Computed values

BaNiRhGe$_2$ in #119 by SevenNet-l3i5 (machine-learned potential) (remark: doubtful: it relaxed to a cell whose proportions differ from the given one's by over 8%) -> elastic stiffness coefficient c$_{44}$ 22.65 GPa, Voigt-Reuss-Hill Poisson ratio ν$_{VRH}$ 0.328, longitudinal acoustic velocity (polycrystalline average) 3.235 km s⁻¹, transverse acoustic velocity v$_T$ in polycrystalline form 1.637 km s⁻¹, Θ$_D$ (elastic) 196.8 K
MgYPdCu in F-43m by PBEsol -> elastic stiffness coefficient c$_{44}$ 22.82 GPa, direction-averaged Drude plasma frequency 5.921 eV, directionally averaged resistivity–mean free path product 9.721 10⁻¹⁶ Ω m², Voigt-Reuss-Hill Poisson ratio ν$_{VRH}$ 0.377, longitudinal acoustic velocity (polycrystalline average) 4.284 km s⁻¹, transverse acoustic velocity v$_T$ in polycrystalline form 1.902 km s⁻¹
LuZn$_2$In in #225 by LDA -> elastic stiffness coefficient c$_{44}$ 31.35 GPa, Voigt-Reuss-Hill Poisson ratio ν$_{VRH}$ 0.354, longitudinal acoustic velocity (polycrystalline average) 3.487 km s⁻¹, transverse acoustic velocity v$_T$ in polycrystalline form 1.657 km s⁻¹, Θ$_D$ (elastic) 211.9 K
Li$_4$SSe in #166 by PET-OMAD-S+D3(BJ) (machine-learned potential) -> elastic stiffness coefficient c$_{44}$ 30.01 GPa, Voigt-Reuss-Hill Poisson ratio ν$_{VRH}$ 0.197, longitudinal acoustic velocity (polycrystalline average) 5.729 km s⁻¹, transverse acoustic velocity v$_T$ in polycrystalline form 3.519 km s⁻¹, Θ$_D$ (elastic) 466.2 K
Ba$_2$CaH$_6$ in #225 by PBEsol -> elastic stiffness coefficient c$_{44}$ 15.21 GPa, Voigt-Reuss-Hill Poisson ratio ν$_{VRH}$ 0.213, longitudinal acoustic velocity (polycrystalline average) 3.760 km s⁻¹, transverse acoustic velocity v$_T$ in polycrystalline form 2.271 km s⁻¹, Θ$_D$ (elastic) 296.2 K
TiNbZn6 in P4/mmm by PET-OMat-S (machine-learned potential) -> elastic stiffness coefficient c$_{44}$ 84.90 GPa, Voigt-Reuss-Hill Poisson ratio ν$_{VRH}$ 0.289, longitudinal acoustic velocity (polycrystalline average) 5.136 km s⁻¹, transverse acoustic velocity v$_T$ in polycrystalline form 2.800 km s⁻¹, Θ$_D$ (elastic) 375.4 K
AgAl7 in P4/mmm by PET-OMat-S (machine-learned potential) -> elastic stiffness coefficient c$_{44}$ 15.40 GPa, Voigt-Reuss-Hill Poisson ratio ν$_{VRH}$ 0.394, longitudinal acoustic velocity (polycrystalline average) 5.242 km s⁻¹, transverse acoustic velocity v$_T$ in polycrystalline form 2.191 km s⁻¹, Θ$_D$ (elastic) 288.7 K
BaCaAs$_2$ in #187 by SevenNet-0 (machine-learned potential) -> elastic stiffness coefficient c$_{44}$ 18.20 GPa, Voigt-Reuss-Hill Poisson ratio ν$_{VRH}$ 0.305, longitudinal acoustic velocity (polycrystalline average) 3.738 km s⁻¹, transverse acoustic velocity v$_T$ in polycrystalline form 1.980 km s⁻¹, Θ$_D$ (elastic) 207.8 K
ZrTa$_2$W in #123 by EAM (force field) -> elastic stiffness coefficient c$_{44}$ 94.34 GPa, Voigt-Reuss-Hill Poisson ratio ν$_{VRH}$ 0.337, longitudinal acoustic velocity (polycrystalline average) 4.411 km s⁻¹, transverse acoustic velocity v$_T$ in polycrystalline form 2.187 km s⁻¹, Θ$_D$ (elastic) 277.9 K
MgIrCuGa in #216 by SG4 -> elastic stiffness coefficient c$_{44}$ 90.05 GPa, Voigt-Reuss-Hill Poisson ratio ν$_{VRH}$ 0.398
V$_2$Pd in #129 by PET-OMAD-S (machine-learned potential) -> elastic stiffness coefficient c$_{44}$ 56.25 GPa, Voigt-Reuss-Hill Poisson ratio ν$_{VRH}$ 0.376, longitudinal acoustic velocity (polycrystalline average) 5.476 km s⁻¹, transverse acoustic velocity v$_T$ in polycrystalline form 2.441 km s⁻¹, Θ$_D$ (elastic) 344.2 K
Cs$_3$KTe$_2$ in #115 by PET-OMAD-S (machine-learned potential) -> elastic stiffness coefficient c$_{44}$ 3.49 GPa, Voigt-Reuss-Hill Poisson ratio ν$_{VRH}$ 0.347, longitudinal acoustic velocity (polycrystalline average) 2.156 km s⁻¹, transverse acoustic velocity v$_T$ in polycrystalline form 1.043 km s⁻¹, Θ$_D$ (elastic) 92.50 K